* La2Ni2Ga (100) (Cmmm), 7.9 Å thin film: HSE theoretical band gap 0.00 eV
* β-InSe (P6_3/mmc), point defect Mo_In, site fraction 1/16: r2SCAN+D3(BJ) net spin moment of the cell 3 μB, largest spin moment on one atom 2.083 μB
* ZrS (P4/nmm): PET-OMAD-S (machine-learned potential) energy of formation -1.63 eV per atom
* ZnSe, point defect Ag_Zn, site fraction 1/16: HSE substitution energy 2.55 eV
* Rb3Mn2Br7 (I4/mmm), (001) surface, 13.6 Å film: HSE (remark: not the ground state) ionization potential 5.51 eV
* Rh4Ni5 (100) (I4/mmm), 11.6 Å thin film: HSE (remark: doubtful: it includes the strain energy of another functional's geometry) surface energy 1.85 J/m²
* β-GaS (P63/mmc), Re substituting for Ga, 1 in 16: r2SCAN+D3(BJ) (remark: doubtful: the moment doesn't fit the electron count, so bands are partly filled on this k-mesh) net spin moment of the cell 1.125 μB, largest spin moment on one atom 0.817 μB
* Ca5Ag3 (Fmmm), neutral point defect V_Ag (10-fold site), 32-atom supercell, Ag-rich conditions: GGA-PBEsol defect formation energy 1.06 eV
* Ca2CuF8 (100) (C2/m), 4.4 Å thin film: PBEsol+D3(BJ) electron affinity 5.66 eV
* TiV3 (P4/nmm): r²SCAN density of states within about 0.2 eV of the Fermi level 1.648 states/eV per atom
* NiAu2In (P4/mmm), point defect Pt_Au, site fraction 1/16: r²SCAN lattice constant a 4.038 Å, lattice constant c 4.008 Å, mean distance from the doped site to its 12 nearest neighbours 2.826 Å, change in volume per atom -0.581 %
* MgCo6Zn6 (C2/m), point defect Au_Co (site 1 of 2), site fraction 1/12: HSE density of states within about 0.4 eV of the Fermi level 0.233 states/eV per atom, spin polarisation near the Fermi level 20.00 %, net spin moment of the cell 18.95 μB, largest spin moment on one atom 1.916 μB
* In2Al3P4Sb (R3m), (11-20) surface, 8.2 Å film: r²SCAN ionization potential 5.35 eV
* TiTaSi (101) (P4/nmm), 9.6 Å thin film: r²SCAN mean distance to the nearest neighbour 2.560 Å, distance between the film's outermost nuclei 8.478 Å, shortest distance between two atoms 2.500 Å
* UPdSn (10-10) (P6_3/mmc), 8.5 Å thin film: HSE net moment 0.94 μB per atom
* Zr6N (C2/m), point defect As_N, site fraction 1/4: r²SCAN substitution energy 3.28 eV